First-principles data

formula; system; theory; remark; standard Gibbs free energy change at 25 °C [kJ mol⁻¹]
aqueous conversion of [Cu(C7H6N2)(OH)(H2O)4]⁺ (octahedral, doublet, ligand bound by 1 ring N, protonated at ring N) to [Cu(C7H6N2)(OH)(H2O)2]⁺ (square planar, doublet, ligand bound by 1 ring N, protonated at ring N); "balanced by liquid water; ligand, in any protonation state: benzimidazole"; PBE0-D3(BJ)/SMD//B3LYP-D4 with no outer waters; not checked against measurements; -8.2
the aqueous conversion of [Cu(C3H3NS)(H2O)3]⁺ (distorted tetrahedral, singlet, ligand bound by 1 ring N) to [Cu(C3H3NS)(H2O)2]⁺ (T-shaped, singlet, ligand bound by 1 ring N); "balanced by liquid water; ligand, in any protonation state: thiazole"; PBE0-D3(BJ)/SMD//B3LYP-D4 with no outer waters; not checked against measurements; -8.3
the aqueous conversion of [Ti(OH)4(H2O)2] (distorted octahedral, singlet) to [Ti(OH)4(H2O)] (trigonal bipyramidal, singlet); balanced by liquid water; ωB97M-V/SMD//B3LYP-D4 with no outer waters; not checked against measurements; -15.1
aqueous conversion of [Ge(OH)(H2O)3]⁺ (seesaw, singlet) to [Ge(OH)(H2O)2]⁺ (trigonal pyramidal, singlet); water gained or lost referenced to the liquid; LC-ωPBE-D3(BJ)/SMD//B3LYP-D4 with no outer waters; not checked against measurements; -12.3
aqueous conversion of [Sb(C5H7O2)(OH)2] (seesaw, singlet, ligand bound by 2 carbonyl O) to [Sb(C5H7O2)(OH)2(H2O)] (square pyramidal, singlet, ligand bound by 2 carbonyl O); "balanced by liquid water; ligand, in any protonation state: acetylacetonate"; r2SCAN-D4/SMD//B3LYP-D4 with no outer waters; not checked against measurements; 13.2
the aqueous conversion of [LaF(H2O)8]²⁺ (capped square antiprismatic, singlet) to [LaF(H2O)7]²⁺ (dodecahedral, singlet); balanced by liquid water; r2SCAN-D4/SMD//B3LYP-D4 with no outer waters; not checked against measurements; -0.4
aqueous conversion of [Sn(HO2)(OH)4(H2O)]⁻ (octahedral, singlet, ligand bound by 1 O, protonated at O) to [Sn(H2O2)(OH)5]⁻ (octahedral, singlet, ligand bound by 1 OH, protonated at O and coordinated O); "balanced by liquid water; ligand, in any protonation state: peroxide"; ωB97M-V/SMD//B3LYP-D4 with no outer waters; not checked against measurements; 8.7
aqueous conversion of [Co(C2H7O7P2)(H2O)4]⁺ (octahedral, quartet, ligand bound by 2 phosphoryl O, protonated at alcohol O and phosphoryl O ×3) to [Co(C2H7O7P2)(H2O)5]⁺ (octahedral, quartet, ligand bound by 1 phosphoryl O, protonated at alcohol O and phosphoryl O ×3); "balanced by liquid water; ligand, in any protonation state: 1-hydroxyethane-1,1-diphosphonate"; ωB97M-V/SMD//B3LYP-D4 with no outer waters; not checked against measurements; 4.9